CHCHC adsorbed on Si-terminated ZrSi2(021) (axes c < a < b); optB88-vdW//rev-vdW-DF2 (remark: the same calculation in rev-vdW-DF2 missed its lab check); formation energy w.r.t. CH4(g) + H2(g): 2.85 eV
Si(CH3)2(CHCH2) adsorbed on Al-terminated θ-CuAl2(001); r²SCAN+rVV10//rev-vdW-DF2 (remark: the same calculation in rev-vdW-DF2 missed its lab check); E_form (ref. CH4(g), SiH4(g), H2(g)): 1.83 eV
CH2CHCH2 adsorbed on the Cu(111) surface; rev-vdW-DF2 (remark: this method missed its lab check); formation energy w.r.t. CH4(g) + H2(g): 2.94 eV
CH2 adsorbed on Si-terminated C54-TiSi2(111); r²SCAN+rVV10//rev-vdW-DF2 (remark: the same calculation in rev-vdW-DF2 missed its lab check); formation energy w.r.t. CH4(g) + H2(g): 0.96 eV
O2 interstitial in amorphous InGaZnO4 with a low mass density of 5.53 g cm⁻³, located by a void, where at net charge 0 it sits as triplet molecular O2, one O free of metal bonds and the other forming a 2.38 Å Zn–O bond, electron chemical potential at the CBM, gaseous O2 as reference state; DD-PBE0 (remark: a learned potential made the glass; not checked against measurements, and a related check on crystals missed; without dispersion; one site in one model); formation energy at charge 0: 1.05 eV; formation energy at charge -1: 0.03 eV; formation energy at charge -2: -0.60 eV
Al(Me-amd)(CH3) adsorbed on Ru(0001), Me-amd: N,N'-dimethylacetamidinate; rev-vdW-DF2 (remark: this method missed its lab check); ΔEf [Al(s), CH4(g), NH3(g), H2(g) reference]: 1.39 eV
SiH2Cl adsorbed on Si/Ti-terminated Ti5Si3(0001); optB88-vdW//rev-vdW-DF2 (remark: the same calculation in rev-vdW-DF2 missed its lab check; the program warned about an electronic state); E_form (ref. SiH4(g), HCl(g), H2(g)): -3.06 eV
a Si vacancy near the interface of pseudomorphic Si0.5Ge0.5 on Si(001), 2.0 Å into the Si from interface 1, at a site bonded to 4 Si, Fermi level at the VBM of Si0.5Ge0.5, against Si; HISS (remark: one site in one model; not checked against measurements); formation energy of the defect with charge q = -2: 5.67 eV
H_O (one H on an O site) in amorphous In-Ga-Zn oxide with In:Ga:Zn = 2:3:1, 4-site average, 2 In + 2 Ga coordination, EF = EC, ½O2 and ½H2 references; HSE06 hybrid DFT (remark: a learned potential made the glass; not checked against measurements); formation energy at charge +1: 3.64 eV
interstitial fluorine in amorphous indium gallium zinc oxide (In:Ga:Zn = 5:1:3), site occupied as fluoride at defect charge -1, F bound 2.14 Å from In and 2.21 Å from Zn, electron chemical potential at the CBM, ½F2 reference state; DD-PBE0 (remark: a learned potential made the glass; not checked against measurements; one site in one model); formation energy at charge -1: -3.10 eV
interstitial oxygen in amorphous indium gallium zinc oxide (In:Ga:Zn = 1:4:1), at a site where it rests at charge 0 as a peroxide ion, with O bonded to Ga at 1.92 Å, Ga at 1.95 Å, and O bonded to Zn at 2.07 Å, In at 2.25 Å, Fermi level at the conduction band minimum, against ½O2; r2SCAN meta-GGA (remark: a learned potential made the glass; not checked against measurements, and a related check on crystals missed; one site in one model); formation energy at charge 0: 0.49 eV; formation energy at charge -2: -1.88 eV
SiClI adsorbed on the Si-terminated Mo3Si(110) surface; r²SCAN+rVV10//rev-vdW-DF2 (remark: the same calculation in rev-vdW-DF2 missed its lab check); formation energy (gas-phase reference states: HCl, SiH4, HI, H2): -2.80 eV
CH3NHCH2 adsorbed on W(110); RPBE//rev-vdW-DF2 (remark: the same calculation in rev-vdW-DF2 missed its lab check); E_form (ref. CH4(g), NH3(g), H2(g)): 1.73 eV
F at an interstitial site in a-Ga2O3, site where it relaxes to a fluoride ion in the -1 charge state, d(F–Ga) = 2.03, 2.06, 2.29 Å, EF = EC, μ_F = ½E(F2); DD-PBE0 (remark: a learned potential made the glass; not checked against measurements; one site in one model); formation energy at charge -1: -4.33 eV
adsorbed RuH2(PF3)2 on the Al-terminated (100) surface of RuAl at a preadsorbed Al coverage of 7.4 atoms nm⁻², supercell area of 1.07 nm²; optB88-vdW//rev-vdW-DF2 (remark: the same calculation in rev-vdW-DF2 missed its lab check on clean surfaces); ΔEf [Ru(s), HF(g), PH3(g), H2(g) reference]: -6.70 eV
EtCp adsorbed on Co/Si-terminated CoSi2(110); RPBE//rev-vdW-DF2 (remark: the same calculation in rev-vdW-DF2 missed its lab check); formation energy w.r.t. CH4(g) + H2(g): 8.15 eV
N_O in amorphous In-Ga-Zn-O (In:Ga:Zn = 1:3:2), in place of an O atom that was bonded to Ga at 1.86 and 1.89 Å and In at 2.19 Å, Fermi level at the bottom of the conduction band, with 1/2 N2 and 1/2 O2 as references; HISS (remark: a learned potential made the glass; not checked against measurements, and a related check on crystals missed; one site in one model; includes a lasting rearrangement of the glass); formation energy at charge +1: 6.57 eV
atomic H adsorbed on Co/Si-terminated CoSi(100) precovered with 15.4 Si per nm², 1.17 nm² cell; optB88-vdW//rev-vdW-DF2 (remark: the same calculation in rev-vdW-DF2 missed its lab check on clean surfaces; the surface itself rearranges; the layer rearranges into a higher form than its reference, and a lower one may exist); reaction energy of formation from gaseous H2: -0.47 eV; adsorption energy difference from the bare surface (positive if weaker): -0.28 eV
the Ir vacancy on fcc Ir(311), ideal cut; GGA-PBEsol (remark: not checked against measurements); energy of formation relative to the bulk: 0.65 eV
CH2CHCHNC adsorbed on Ni-terminated δ-Ni2Si(100) (axes b < a < c); RPBE//rev-vdW-DF2 (remark: the same calculation in rev-vdW-DF2 missed its lab check); E_form (ref. CH4(g), NH3(g), H2(g)): 6.35 eV
AlCpI adsorbed on Al-terminated Al3Ta(110); RPBE//rev-vdW-DF2 (remark: the same calculation in rev-vdW-DF2 missed its lab check); ΔEf [Al(s), CH4(g), HI(g), H2(g) reference]: 5.02 eV
interstitial H near the Si(001)/Si2N2O interface, 4.3 Å into the amorphous Si2N2O from interface 2, bonded to 1 N at charge +1, bonded to 2 Si at charge -1, Fermi level at the VBM of Si, against H2 molecules; HSE06 hybrid DFT (remark: one site in one model; its depth differs with its charge; not checked against measurements); formation energy of the defect with charge q = -1: 2.10 eV
SiH3 adsorbed on Si-terminated IrSi(011) (axes b < a < c) precovered with 3.2 (Cp) per nm², supercell area of 1.57 nm²; RPBE//rev-vdW-DF2 (remark: the same calculation in rev-vdW-DF2 missed its lab check on clean surfaces); formation energy w.r.t. SiH4(g) + H2(g): -0.73 eV
interstitial O in amorphous In-Ga-Zn oxide (In:Ga:Zn = 5:1:6), at a site where it rests at charge 0 as a peroxide ion, with O bonded to In at 2.20 Å, In at 2.28 Å, In at 2.55 Å, and O bonded to In at 2.23 Å, In at 2.28 Å, Zn at 2.40 Å, Fermi level at the conduction band minimum, against ½O2; HSE06 (relaxed in HSE06) (remark: a learned potential made the glass; not checked against measurements, and a related check on crystals missed; one site in one model); formation energy at charge 0: 0.78 eV; formation energy at charge -1: 0.79 eV
C vacancy near the interface of SiO2 on 4H-SiC(11-20), 0.8 Å into the 4H-SiC from interface 2, at a site bonded to 1 O + 3 Si, Fermi level at the VBM of 4H-SiC, against graphite; HISS (remark: one site in one model; a charge may be bound only by the small cell; an unsure charge correction; not checked against measurements); formation energy of the defect with charge q = -3: 9.81 eV
O-vacancy defect near the interface between HfO2 and Si(001), 3.2 Å into the amorphous HfO2 from interface 2, the lower (001) face of Si against HfO2, at a site bonded to 3 Hf, Fermi level at the VBM of Si, against O2 molecules; HSE06 hybrid DFT (remark: one site in one model; not checked against measurements); formation energy of the defect with charge q = +1: 5.59 eV; formation energy of the defect with charge q = 0: 6.65 eV
oxygen interstitial close to the amorphous Al2O3/amorphous InGa3Zn2O8 interface, 0.9 Å into the amorphous InGa3Zn2O8 from interface 2, bonded to 1 Al + 1 Ga + 1 O at charge +2, bonded to 1 Ga + 1 In + 1 Zn at charge -2, Fermi level at the VBM of amorphous InGa3Zn2O8, against O2 molecules; HISS (remark: one site in one model; not checked against measurements); formation energy of the defect with charge q = +2: -1.50 eV; formation energy of the defect with charge q = +1: -0.01 eV; formation energy of the defect with charge q = 0: 1.05 eV
Mo(cyclo[C(CHCH3)CHCHCHCHCH])(PhEt) adsorbed on Mo(110) precovered with 9.1 O per nm², 1.75 nm² cell, PhEt: ethylbenzene; RPBE//rev-vdW-DF2 (remark: the same calculation in rev-vdW-DF2 missed its lab check on clean surfaces); formation energy relative to Mo(s), CH4(g) and H2(g): 19.63 eV
P substituting for In near the interface of Al2O3 with In-terminated InP(001), 0.9 Å into the InP from interface 1, the upper cation-terminated (001) face of InP against Al2O3, at a site bonded to 3 O + 2 P, Fermi level at the VBM of InP, against black P and tetragonal In; r2SCAN meta-GGA (remark: one site in one model; not checked against measurements); formation energy of the defect with charge q = 0: 2.28 eV; formation energy of the defect with charge q = -1: 3.71 eV
O-site N in amorphous In-Ga mixed oxide ([In]:[Ga] = 1:1), n-type limit (EF at the CBM), ½N2 and ½O2 reservoirs, O site with pre-defect bonds Ga–O 1.89, 1.92, 2.20 Å and In–O 2.16 Å; DD-PBE0 (remark: a learned potential made the glass; not checked against measurements, and a related check on crystals missed; one site in one model); formation energy at charge -1: 3.49 eV
SiH3SiH2SiH2 surface species on an WSi2(112) slab (tetragonal, Si-terminated); r²SCAN+rVV10//rev-vdW-DF2 (remark: the same calculation in rev-vdW-DF2 missed its lab check); formation energy w.r.t. SiH4(g) + H2(g): -1.11 eV
N_O in amorphous In-Ga-Zn-O (In:Ga:Zn = 3:1:2), relative to half a molecule each of N2 and O2, electron chemical potential at the CBM, O site originally bonded to In at 2.03, 2.05 and 2.08 Å; DD-PBE0 (remark: a learned potential made the glass; not checked against measurements, and a related check on crystals missed; one site in one model); formation energy at charge +1: 6.70 eV; formation energy at charge -1: 4.22 eV